Calculated properties

Ba$_{2}$Rh$_{5}$B$_{4}$ (Fmmm)
functional: r²SCAN
main component V$_{zz}$ of the EFG tensor at Ba: -19.1 ×10²¹ V/m²
barium electric field gradient (EFG) asymmetry parameter: 0.83
unsigned quadrupole coupling constant (QCC) of Ba: 109 MHz
highest ν$_{NQR}$(Ba): 60.6 MHz
main component V$_{zz}$ of the EFG tensor at B: 0.55 ×10²¹ V/m²
boron electric field gradient (EFG) asymmetry parameter: 0.58

LaPd5In2 (Immm)
functional: r²SCAN
main component V$_{zz}$ of the EFG tensor at La: -4.18 ×10²¹ V/m²
lanthanum electric field gradient (EFG) asymmetry parameter: 0.22
unsigned quadrupole coupling constant (QCC) of La: 20.8 MHz
highest ν$_{NQR}$(La): 4.44 MHz
main component V$_{zz}$ of the EFG tensor at In: -20.9 ×10²¹ V/m²
indium electric field gradient (EFG) asymmetry parameter: 0.01

BeTe (R-3m)
functional: r2SCAN+rVV10
main component V$_{zz}$ of the EFG tensor at Be: 0.059 ×10²¹ V/m²
beryllium electric field gradient (EFG) asymmetry parameter: 0.00
unsigned quadrupole coupling constant (QCC) of Be: 0.075 MHz
highest ν$_{NQR}$(Be): 0.038 MHz
main component V$_{zz}$ of the EFG tensor at Te: 2.33 ×10²¹ V/m²
tellurium electric field gradient (EFG) asymmetry parameter: 0.00

ordered Ba$_{0.25}$Sr$_{0.5}$Ca$_{0.25}$S (P2/m)
functional: r2SCAN+rVV10
main component V$_{zz}$ of the EFG tensor at Ba: -2.73 ×10²¹ V/m²
barium electric field gradient (EFG) asymmetry parameter: 0.22
unsigned quadrupole coupling constant (QCC) of Ba: 15.6 MHz
highest ν$_{NQR}$(Ba): 7.87 MHz
main component V$_{zz}$ of the EFG tensor at Ca: 0.35 ×10²¹ V/m²
calcium electric field gradient (EFG) asymmetry parameter: 0.51

KAg$_{2}$IBr$_{8}$ (P-1)
functional: r2SCAN+rVV10
main component V$_{zz}$ of the EFG tensor at K: 2.38 ×10²¹ V/m²
potassium electric field gradient (EFG) asymmetry parameter: 0.09
unsigned quadrupole coupling constant (QCC) of K: 3.46 MHz
highest ν$_{NQR}$(K): 1.73 MHz
main component V$_{zz}$ of the EFG tensor at Ag: 4.18 ×10²¹ V/m²
silver electric field gradient (EFG) asymmetry parameter: 0.72

HfZrInC (P-3m1)
functional: r²SCAN
main component V$_{zz}$ of the EFG tensor at Hf: 10.9 ×10²¹ V/m²
hafnium electric field gradient (EFG) asymmetry parameter: 0.00
unsigned quadrupole coupling constant (QCC) of Hf: 885 MHz
highest ν$_{NQR}$(Hf): 190 MHz
main component V$_{zz}$ of the EFG tensor at Zr: 4.89 ×10²¹ V/m²
zirconium electric field gradient (EFG) asymmetry parameter: 0.00

SrAu$_{4}$In$_{6}$ (I-42m)
functional: r²SCAN
main component V$_{zz}$ of the EFG tensor at Sr: 6.95 ×10²¹ V/m²
strontium electric field gradient (EFG) asymmetry parameter: 0.00
unsigned quadrupole coupling constant (QCC) of Sr: 51.3 MHz
highest ν$_{NQR}$(Sr): 8.55 MHz

AcRhF7 (P21)
functional: r²SCAN
main component V$_{zz}$ of the EFG tensor at Rh: -24.6 ×10²¹ V/m²
rhodium electric field gradient (EFG) asymmetry parameter: 0.09
main component V$_{zz}$ of the EFG tensor at Ac: 30.0 ×10²¹ V/m²
actinium electric field gradient (EFG) asymmetry parameter: 0.15